1. monoclinic hafnia, N_i center, most favourable atomic arrangement for each defect charge: HSE06 (remark: the supercell may bias an open shell's anisotropy; not checked against measurements) variation in defect formation energy with Fermi level at the top of the valence band, charge state +2, isotropic volume change of -1.5% 84 meV, variation in defect formation energy with Fermi level at the top of the valence band, charge state +2, isotropic volume change of +1.5% -111 meV, formation energy at -2% (001) biaxial strain relative to the unstrained crystal, charge state +2, Fermi level at the valence band maximum 167 meV, formation energy at +2% (001) biaxial strain relative to the unstrained crystal, charge state +2, Fermi level at the valence band maximum -235 meV, ΔEf (q = +2, EF = E_VBM) at -1% strain under uniaxial stress along [100] -10 meV, ΔEf (q = +2, EF = E_VBM) at +1% strain under uniaxial stress along [100] 3 meV
2. CsCl-type ruthenium aluminide, Si_Ru center: PBEsol (remark: not checked against measurements) formation energy relative to the unstrained crystal at -1.5% hydrostatic volume strain 27 meV, formation energy relative to the unstrained crystal at +1.5% hydrostatic volume strain -30 meV, E_f(ε) − E_f(0) for biaxial strain ε = -2% in the (001) plane -14 meV, E_f(ε) − E_f(0) for biaxial strain ε = +2% in the (001) plane -88 meV, ΔEf at -1% strain under uniaxial stress along [100] 1 meV, ΔEf at +1% strain under uniaxial stress along [100] -12 meV
3. diamond (carbon), C_i-C_i pair, most favourable atomic arrangement for each defect charge: HSE06 formation energy change ΔE_form of the defect in charge state 0 for a -1.5% hydrostatic change in cell volume 843 meV, formation energy change ΔE_form of the defect in charge state 0 for a +1.5% hydrostatic change in cell volume -820 meV, ΔEf at -2% biaxial strain in the (001) plane, lowest-energy defect orientation, q = 0 1301 meV, ΔEf at +2% biaxial strain in the (001) plane, lowest-energy defect orientation, q = 0 -2260 meV, formation energy at -1% strain under [110] uniaxial stress relative to the unstrained crystal, charge state 0, energetically most favourable orientation 138 meV, formation energy at +1% strain under [110] uniaxial stress relative to the unstrained crystal, charge state 0, energetically most favourable orientation -628 meV
4. C-type yttria, Va_O center, most favourable atomic arrangement for each defect charge: HSE06 (remark: not checked against measurements) formation energy change ΔE_form of the defect in charge state 0 for a -1.5% hydrostatic change in cell volume 18 meV, formation energy change ΔE_form of the defect in charge state 0 for a +1.5% hydrostatic change in cell volume -23 meV, ΔEf at -2% biaxial strain in the (001) plane, lowest-energy defect orientation, q = 0 -2 meV, ΔEf at +2% biaxial strain in the (001) plane, lowest-energy defect orientation, q = 0 -61 meV, formation energy at -1% strain under [110] uniaxial stress relative to the unstrained crystal, charge state 0, energetically most favourable orientation -4 meV, formation energy at +1% strain under [110] uniaxial stress relative to the unstrained crystal, charge state 0, energetically most favourable orientation -16 meV
5. face-centered cubic elemental silver, Ir_Ag center: PBEsol (remark: this method missed its lab check) formation energy relative to the unstrained crystal at -1.5% hydrostatic volume strain -39 meV, formation energy relative to the unstrained crystal at +1.5% hydrostatic volume strain 40 meV, E_f(ε) − E_f(0) for biaxial strain ε = -2% in the (111) plane -25 meV, E_f(ε) − E_f(0) for biaxial strain ε = +2% in the (111) plane 97 meV, ΔEf at -1% strain under uniaxial stress along [100] -2 meV, ΔEf at +1% strain under uniaxial stress along [100] 6 meV
6. wurtzite BeO (P63mc), F on O's site next to interstitial H, in its lowest form at each charge: HSE06 (remark: not checked against measurements) variation in defect formation energy with Fermi level at the top of the valence band, charge state -2, isotropic volume change of -1.5% 327 meV, variation in defect formation energy with Fermi level at the top of the valence band, charge state -2, isotropic volume change of +1.5% -326 meV, formation energy at -2% (001) biaxial strain relative to the unstrained crystal, charge state -2, Fermi level at the valence band maximum 252 meV, formation energy at +2% (001) biaxial strain relative to the unstrained crystal, charge state -2, Fermi level at the valence band maximum -583 meV, ΔE_form (-1% strain, uniaxial stress ∥ [100], q = -2, EF at VBM, most stable orientation) 56 meV, ΔE_form (+1% strain, uniaxial stress ∥ [100], q = -2, EF at VBM, most stable orientation) -111 meV
7. beta-Si3N4 (P63/m), Zn on Si's site, in its lowest form at each charge: HSE06 (remark: the supercell may bias an open shell's anisotropy; not checked against measurements) formation energy change ΔE_form of the defect in charge state 0 for a -1.5% hydrostatic change in cell volume 221 meV, formation energy change ΔE_form of the defect in charge state 0 for a +1.5% hydrostatic change in cell volume -222 meV, E_form(ε_biax = -2%) − E_form(ε_biax = 0), (001) plane, q = 0 459 meV, E_form(ε_biax = +2%) − E_form(ε_biax = 0), (001) plane, q = 0 -522 meV, formation energy at -1% strain under [100] uniaxial stress relative to the unstrained crystal, charge state 0, energetically most favourable orientation 6 meV, formation energy at +1% strain under [100] uniaxial stress relative to the unstrained crystal, charge state 0, energetically most favourable orientation -138 meV
8. beta-gallium(III) oxide, C_O-H_i pair, most favourable atomic arrangement for each defect charge: HSE06 (remark: not checked against measurements) variation in defect formation energy with Fermi level at the top of the valence band, charge state +1, isotropic volume change of -1.5% 145 meV, variation in defect formation energy with Fermi level at the top of the valence band, charge state +1, isotropic volume change of +1.5% -146 meV, formation energy at +2% (001) biaxial strain relative to the unstrained crystal, charge state +1, Fermi level at the valence band maximum -476 meV, ΔEf (q = +1, EF = E_VBM) at -1% strain under uniaxial stress along [100] 120 meV, ΔEf (q = +1, EF = E_VBM) at +1% strain under uniaxial stress along [100] -115 meV
9. wurtzite aluminum nitride, Zr_Al-Va_N pair, most favourable atomic arrangement for each defect charge: HSE06 (remark: not checked against measurements) variation in defect formation energy with Fermi level at the top of the valence band, charge state +1, isotropic volume change of -1.5% 109 meV, variation in defect formation energy with Fermi level at the top of the valence band, charge state +1, isotropic volume change of +1.5% -112 meV, formation energy at -2% (001) biaxial strain relative to the unstrained crystal, charge state +1, Fermi level at the valence band maximum 69 meV, formation energy at +2% (001) biaxial strain relative to the unstrained crystal, charge state +1, Fermi level at the valence band maximum -124 meV, ΔE_form (-1% strain, uniaxial stress ∥ [100], q = +1, EF at VBM, most stable orientation) -18 meV, ΔE_form (+1% strain, uniaxial stress ∥ [100], q = +1, EF at VBM, most stable orientation) -30 meV
10. sphalerite (zinc sulphide), Cu_Zn center, most favourable atomic arrangement for each defect charge: HSE06 (remark: not checked against measurements) variation in defect formation energy with Fermi level at the top of the valence band, charge state -1, isotropic volume change of -1.5% -30 meV, variation in defect formation energy with Fermi level at the top of the valence band, charge state -1, isotropic volume change of +1.5% 26 meV, ΔEf at -2% biaxial strain in the (001) plane, lowest-energy defect orientation, q = -1, EF = E_VBM -93 meV, ΔEf at +2% biaxial strain in the (001) plane, lowest-energy defect orientation, q = -1, EF = E_VBM -67 meV, ΔE_form (-1% strain, uniaxial stress ∥ [110], q = -1, EF at VBM, most stable orientation) -50 meV, ΔE_form (+1% strain, uniaxial stress ∥ [110], q = -1, EF at VBM, most stable orientation) -18 meV
11. fcc rhodium metal, Li_Rh center: PBEsol (remark: this method missed its lab check) formation energy relative to the unstrained crystal at -1.5% hydrostatic volume strain -57 meV, formation energy relative to the unstrained crystal at +1.5% hydrostatic volume strain 45 meV, E_f(ε) − E_f(0) for biaxial strain ε = -2% in the (111) plane -150 meV, E_f(ε) − E_f(0) for biaxial strain ε = +2% in the (111) plane 55 meV, ΔEf at -1% strain under uniaxial stress along [100] -18 meV, ΔEf at +1% strain under uniaxial stress along [100] 9 meV
12. c-boron nitride, Sc_B center, most favourable atomic arrangement for each defect charge: HSE06 (remark: not checked against measurements) formation energy change ΔE_form of the defect in charge state 0 for a -1.5% hydrostatic change in cell volume 515 meV, formation energy change ΔE_form of the defect in charge state 0 for a +1.5% hydrostatic change in cell volume -503 meV, E_form(ε_biax = -2%) − E_form(ε_biax = 0), (001) plane, q = 0 1047 meV, E_form(ε_biax = +2%) − E_form(ε_biax = 0), (001) plane, q = 0 -1065 meV, formation energy change ΔE_form of the defect in charge state 0 (uniaxial stress ∥ [110], -1% strain) 257 meV, formation energy change ΔE_form of the defect in charge state 0 (uniaxial stress ∥ [110], +1% strain) -276 meV
13. face-centered cubic iridium, Y_Ir center: PBEsol (remark: this method missed its lab check) formation energy relative to the unstrained crystal at -1.5% hydrostatic volume strain 271 meV, formation energy relative to the unstrained crystal at +1.5% hydrostatic volume strain -271 meV, E_f(ε) − E_f(0) for biaxial strain ε = -2% in the (111) plane 534 meV, E_f(ε) − E_f(0) for biaxial strain ε = +2% in the (111) plane -547 meV, ΔEf at -1% strain under uniaxial stress along [100] 75 meV, ΔEf at +1% strain under uniaxial stress along [100] -81 meV
14. alpha-germanium, H_i center, most favourable atomic arrangement for each defect charge: HSE06 variation in defect formation energy with Fermi level at the top of the valence band, charge state -1, isotropic volume change of -1.5% 28 meV, variation in defect formation energy with Fermi level at the top of the valence band, charge state -1, isotropic volume change of +1.5% -31 meV, ΔEf at -2% biaxial strain in the (001) plane, lowest-energy defect orientation, q = -1, EF = E_VBM -60 meV, ΔEf at +2% biaxial strain in the (001) plane, lowest-energy defect orientation, q = -1, EF = E_VBM -240 meV, ΔE_form (-1% strain, uniaxial stress ∥ [110], q = -1, EF at VBM, most stable orientation) -58 meV, ΔE_form (+1% strain, uniaxial stress ∥ [110], q = -1, EF at VBM, most stable orientation) -59 meV
15. diamond cubic silicon (Fd-3m), As_Si-Si_i pair, most favourable atomic arrangement for each defect charge: HSE06 (remark: the pair may not be bound) variation in defect formation energy with Fermi level at the top of the valence band, charge state +3, isotropic volume change of -1.5% 149 meV, variation in defect formation energy with Fermi level at the top of the valence band, charge state +3, isotropic volume change of +1.5% -145 meV, ΔEf at -2% biaxial strain in the (001) plane, lowest-energy defect orientation, q = +3, EF = E_VBM 497 meV, ΔE_form (-1% strain, uniaxial stress ∥ [110], q = +3, EF at VBM, most stable orientation) 267 meV, ΔE_form (+1% strain, uniaxial stress ∥ [110], q = +3, EF at VBM, most stable orientation) 56 meV
16. α-Al2O3 (R-3c), Mo on Al's site, in its lowest form at each charge: HSE06 (remark: the supercell may bias an open shell's anisotropy; not checked against measurements) variation in defect formation energy with Fermi level at the top of the valence band, charge state +1, isotropic volume change of -1.5% 196 meV, variation in defect formation energy with Fermi level at the top of the valence band, charge state +1, isotropic volume change of +1.5% -188 meV, formation energy at -2% (001) biaxial strain relative to the unstrained crystal, charge state +1, Fermi level at the valence band maximum 461 meV, formation energy at +2% (001) biaxial strain relative to the unstrained crystal, charge state +1, Fermi level at the valence band maximum -232 meV, ΔEf (q = +1, EF = E_VBM) at -1% strain under uniaxial stress along [100] 77 meV, ΔEf (q = +1, EF = E_VBM) at +1% strain under uniaxial stress along [100] -52 meV